{"formula": "HfO2", "sg": "Pca21", "case": "N on O's site next to Si on Hf's site, charge 0, spin 1/2, on the O site with 3 Hf at a mean 2.10 Å, about C1 symmetry, nucleus: O with 4 Hf at 2.11 to 2.27 Å, 2.88 Å from the atom with the most spin", "xc": "HSE", "remark": "this charge is never the stable one; the electron may be partly the host's own", "principal component of A(¹⁷O) with the smallest absolute value [MHz]": -3.63, "¹⁷O A-tensor eigenvalue of intermediate magnitude [MHz]": -3.66, "largest-magnitude principal value of the ¹⁷O hyperfine tensor [MHz]": -12.4, "A_iso^core(¹⁷O) [MHz]": 2.10}
{"formula": "monoclinic ZrO2", "sg": "P21/c", "case": "C on O's site next to Hf on Zr's site, charge -1, spin 1/2, on the O site with 4 Zr at a mean 2.21 Å, about C1 symmetry, nucleus: O with 4 Zr at 2.14 to 2.28 Å, 2.69 Å from the atom with the most spin", "xc": "HSE", "remark": "this charge is never the stable one", "principal component of A(¹⁷O) with the smallest absolute value [MHz]": -1.42, "¹⁷O A-tensor eigenvalue of intermediate magnitude [MHz]": -1.83, "largest-magnitude principal value of the ¹⁷O hyperfine tensor [MHz]": -14.2, "A_iso^core(¹⁷O) [MHz]": 3.08}
{"formula": "ordered Hf0.5Zr0.5O2", "sg": "Pc, monoclinic", "case": "Cr substituting for Hf, polar orthorhombic phase, Hf and Zr in alternate (001) planes, charge +1, spin 1/2, about C1 symmetry, nucleus: O with 1 Cr at 1.83 Å, 1 Hf at 2.09 Å and 1 Zr at 2.24 Å, 1.83 Å from the atom with the most spin", "xc": "HSE", "remark": "may be spin-contaminated", "principal component of A(¹⁷O) with the smallest absolute value [MHz]": -6.76, "¹⁷O A-tensor eigenvalue of intermediate magnitude [MHz]": 7.35, "largest-magnitude principal value of the ¹⁷O hyperfine tensor [MHz]": 12.5, "A_iso^core(¹⁷O) [MHz]": -1.23}
{"formula": "hafnon (HfSiO4)", "case": "F substituting for O paired with B substituting for Si, charge -1, spin 1/2, about Cs symmetry, nucleus: O with 1 B at 1.44 Å and 2 Hf at 2.13 to 2.24 Å, 1.44 Å from the atom with the most spin", "xc": "HSE", "remark": "this charge is never the stable one", "principal component of A(¹⁷O) with the smallest absolute value [MHz]": -38.6, "¹⁷O A-tensor eigenvalue of intermediate magnitude [MHz]": -39.0, "largest-magnitude principal value of the ¹⁷O hyperfine tensor [MHz]": -56.0, "A_iso^core(¹⁷O) [MHz]": 2.98}